Calculated properties

Langmuir–Hinshelwood step cyclo[CH(O)CHCHCHCH](a) + O(a) → cyclo[CCHCH(O)CHCH](a) + OH(a) over Ru(10-11) | harmonic transition-state theory on optB88-vdW//rev-vdW-DF2 (remark: the same calculation in rev-vdW-DF2 missed its lab check on barriers) | log10 of the forward reaction rate per site in s⁻¹ at unit coverages and 200 °C -3.0 | log10 of the forward reaction rate per site in s⁻¹ at unit coverages and 300 °C -0.2 | log10 of the forward reaction rate per site in s⁻¹ at unit coverages and 400 °C 1.8 | log10(k_rev/s⁻¹) at 300 °C, per site at unit coverages 4.6
the reaction MoOCl4* → MoOCl3* + Cl* on Mo(110) precovered with 10.7 Si per nm², 1.12 nm² cell | harmonic transition-state theory on optB88-vdW//rev-vdW-DF2 (remark: the same calculation in rev-vdW-DF2 missed its lab check on clean surfaces' barriers; the surface itself rearranges; an adsorbed state may be short-lived; it may split as it lands; a ligand has nearly left the adsorbed molecule; may be too fast, as any rise to the separated fragments isn't counted) | log10 kf(200 °C) in s⁻¹ 9.0 | log10 kf(300 °C) in s⁻¹ 9.5 | log10 kf(400 °C) in s⁻¹ 9.9
the reaction PO* → O* + P* on Al-terminated Al3Ta(110) | harmonic transition-state theory on RPBE//rev-vdW-DF2 (remark: the saddle is mainly another motion than the bond's breaking) | log10 kf(200 °C) in s⁻¹ 10.5 | log10 kf(300 °C) in s⁻¹ 10.9 | log10 kf(400 °C) in s⁻¹ 11.1 | log10(k_rev/s⁻¹) at 300 °C, per site at unit coverages -0.5
reaction Ir(EtCp)(cod)* + O* → Ir(cod)* + cyclo[C(CH2CH3)(O)CHCHCHCH]* on Ir(111) precovered with 5.0 O per nm², 1.61 nm² cell, cod: 1,5-cyclooctadiene | harmonic transition-state theory on RPBE//rev-vdW-DF2 (remark: only an estimate, as no saddle converged; may be too fast, as any rise to the separated fragments isn't counted; DFT didn't follow the whole path) | log10 of the forward reaction rate per site in s⁻¹ at unit coverages and 200 °C -11.6 | log10 of the forward reaction rate per site in s⁻¹ at unit coverages and 300 °C -7.3 | log10 of the forward reaction rate per site in s⁻¹ at unit coverages and 400 °C -4.3
splitting of surface-bound PH3 into surface-bound PH2 and one hydrogen adatom on the (001) face of beta-Mo2N terminated by molybdenum and nitrogen | harmonic transition-state theory on rev-vdW-DF2 (remark: this method missed its lab check on barriers; the saddle is mainly another motion than the bond's breaking) | log10 kf(200 °C) in s⁻¹ 10.8 | log10 kf(300 °C) in s⁻¹ 11.0 | log10 kf(400 °C) in s⁻¹ 11.1 | log10(k_rev/s⁻¹) at 300 °C, per site at unit coverages 2.9 | log10 of the reactive uptake coefficient per gas-surface collision at T = 300 °C 0.0
reaction TiCpCl* → TiCl* + (Cp)* on Si-terminated C49-TiSi2(021) (axes a < c < b) | harmonic transition-state theory on rev-vdW-DF2 (remark: this method missed its lab check on barriers; the surface itself rearranges; the barrier may be far too high, as the path may not begin at the reactant's lowest pose; DFT didn't follow the whole path) | log10 kf(200 °C) in s⁻¹ -1.0 | log10 kf(300 °C) in s⁻¹ 1.6 | log10 kf(400 °C) in s⁻¹ 3.4
the reaction N2H4* → 2 NH2* on Rh(111) precovered with 7.9 NH per nm², 1.01 nm² cell | harmonic transition-state theory on RPBE//rev-vdW-DF2 (remark: the layer rearranges into a higher form than its reference, and a lower one may exist; the barrier may be too high, as the path starts above the reactants' lowest state; the reactant is unbound in this method, so this means little) | log10 kf(200 °C) in s⁻¹ 1.6 | log10 kf(300 °C) in s⁻¹ 3.5 | log10 kf(400 °C) in s⁻¹ 4.8